| Compound | Symmetry | Theory | Remark | Electron effective mass m* [m_0] |
|---|---|---|---|---|
| ZrSi3Ge4 | R3m | DFT-r2SCAN | doubtful | 0.45 |
| SbGa3Se4S2 | Cm, monoclinic | DFT-r2SCAN | - | 0.71 |
| CaBaPH | P63mc, hexagonal | TASK | - | 1.11 |
| CaGeTe2 | R-3m, rhombohedral | DFT (LDA) | doubtful | 0.21 |